Compound, Space group, Functional, Result, observed
ScZrC, P2₁/c, DFT (r2SCAN), DOS(EF) 0.68 per eV per atom, -
Ti₂MnRh₃, Cmmm, DFT (r2SCAN), imaginary dielectric function ε2 (interband only) at 0.5 eV 35; imaginary dielectric function ε2 (interband only) at 0.75 eV 34; imaginary dielectric function ε2 (interband only) at 1 eV 30; imaginary dielectric function ε2 (interband only) at 1.25 eV 30; imaginary dielectric function ε2 (interband only) at 1.5 eV 27; imaginary dielectric function ε2 (interband only) at 2 eV 23, -
ScNi4Ir, F-43m, DFT (r2SCAN), Js 0.37 T; degree of spin polarisation at the Fermi energy -71 %, -
CaMgAsI, R-3m, r²SCAN+rVV10, average Bader volume per Ca atom 14.4 Å³; average Bader volume per Mg atom 6.8 Å³; average Bader volume per As atom 44.4 Å³; average Bader volume per I atom 51.0 Å³, -
YBiCu₂O₂Se₂, P4mm, DFT (r2SCAN), shear modulus 37.3 GPa; Young's modulus 98.1 GPa; Poisson coefficient 0.31; density 7.59 g cm⁻³; hydrostatic bulk modulus 86.2 GPa; AU 0.45, -
Ta₄Cr₂C₃As₃, C2/c, DFT (r2SCAN), absolute value of the spin moment μS at the Cr site (SOC included) 2.31 μB; total spin moment (SOC included) 4.59 μB per formula unit, -
SrPd2Ag2Al, Cmmm, DFT (r2SCAN), minimum silver–aluminum bond distance d_min 2.67 angstrom; minimum palladium–aluminum bond distance d_min 2.67 angstrom; minimum strontium–silver bond distance d_min 3.08 angstrom, -
TbCuSb2, P4/nmm, DFT (r2SCAN), "perceptual lightness L* 75; CIE a* 1; CIELAB b* (+ yellow, − blue) 1; colour coordinate C* (CIELAB) 2", -
LaNiPdP₂, P4/nmm, DFT (r2SCAN), barycentre of the filled part of the Pd 4d band referenced to the Fermi energy -3.46 eV; P 3p electron count per atom (filled states) 3.6; barycentre of the filled part of the P 3p band referenced to the Fermi energy -4.11 eV, -
SrNiS₂, P4/nmm, DFT (r2SCAN), shear modulus 27.1 GPa; Young's modulus 70.4 GPa; Poisson coefficient 0.30; density 4.31 g cm⁻³; hydrostatic bulk modulus 58.2 GPa; AU 1.5, -
YbCuSb, P63/mmc, DFT (r2SCAN), main component Vzz of the EFG tensor at Cu 5.52 ×10²¹ V/m²; asymmetry parameter η of the Cu EFG tensor 0.00; magnitude of e²qQ/h at the Cu site 29.4 MHz; maximum copper nuclear quadrupole resonance (NQR) frequency 14.7 MHz; main component Vzz of the EFG tensor at Sb -7.32 ×10²¹ V/m²; asymmetry parameter η of the Sb EFG tensor 0.00, -
C₁₇H₁₁N₅O₂, P1̄, r²SCAN+rVV10 shifted to the HSE06 gap, computed absorption onset energy minus bandgap 0.05 eV; absorption threshold for vertical transitions at α = 10 μm⁻¹ 2.45 eV; direct absorption coefficient at 589 nm 0.00 per μm; theoretical maximum power conversion efficiency of a 0.5 μm thick solar cell from direct absorption 15.2 %, -
Ba₅Ir₂, C2/c, DFT (r2SCAN), DOS(EF) 0.61 per eV per atom, -
AgMnOTe, P4/nmm, DFT (r2SCAN), shear modulus 23.3 GPa; Young's modulus 62.7 GPa; Poisson coefficient 0.35; density 6.40 g cm⁻³; hydrostatic bulk modulus 56.8 GPa; AU 4.9, -
GeO2, P1, DFT (r2SCAN), E_form -1.7 eV per atom, GeO2 (amorphous): formation enthalpy -128.4 kcal/mol (298 K)
Ca₂BiGaO₆, P2₁/c, DFT (r2SCAN), average Bader volume per Ca atom 11.5 Å³; average Bader volume per Bi atom 12.2 Å³; average Bader volume per Ga atom 7.0 Å³; average Bader volume per O atom 13.2 Å³, -